Simulation summary

When Be2SSe (I-42d) is calculated with MGGAC (remark: doubtful), the electron band mass is 0.36 m₀. We ran GGA-PBEsol on Ag10InSn (C2/m, no. 12) (+3% biaxial strain in the (001) plane, other dimensions held) and found that its lowest zone-centre optic mode frequency (negative when imaginary) is 39.65 cm^-1. When InTiZnGa (Pmmm) is calculated with PET-MAD-S 1.6 (machine-learned potential), the lowest zone-centre optic mode frequency (negative when imaginary) is 99.57 cm^-1. When Fr2NbSeCl5 (I4mm) (+3% uniaxial strain along [001]) is calculated with r2SCANh, the calculated band gap Eg is 2.62 eV. When Ru2CuNi (Pmm2) is calculated with rSCAN (remark: doubtful: it includes the strain energy of another functional's geometry), the formation energy from the elements is 0.15 eV/atom. We ran DD-r2SCANH on Li3PSe4 (P-43m, no. 215) and found that its calculated band gap Eg is 4.38 eV. We ran r2SCAN+SOC on In3Al4P4As3 (R3m, no. 160) (on the lattice of In3Al4P4Sb3) and found that its calculated band gap Eg is 0.54 eV. We ran optB88-vdW on ScRhPt2 (P4/mmm) (+2% uniaxial strain along [100], other dimensions held) and found that its D(E) averaged from about 0.2 eV below to about 0.2 eV above EF is 0.933 states/eV per atom, its average vF is 3.893 10⁵ m/s, its strain energy per atom is 5.750 meV atom⁻¹ and its σ (uniaxial, tension positive) is 5.613 GPa.